At the r2SCAN level, Ca3NbO6 (R-3, no. 148) shows a Fermi-level DOS projected onto Ca 3d orbitals (per eV per Ca atom) of 0.081, a Fermi-level DOS projected onto Nb 4d orbitals (per eV per Nb atom) of 0.014 and a Fermi-level DOS projected onto O 2p orbitals (per eV per O atom) of 1.18.
According to r2SCAN, ZrAu4Ga2 (R-3m) has a Fermi-level DOS projected onto Zr 4d orbitals (per eV per Zr atom) of 1.40, a Fermi-level DOS projected onto Au 5d orbitals (per eV per Au atom) of 0.14, a Fermi-level DOS projected onto Ga 4s orbitals (per eV per Ga atom) of 0.048 and a Fermi-level DOS projected onto Ga 4p orbitals (per eV per Ga atom) of 0.49.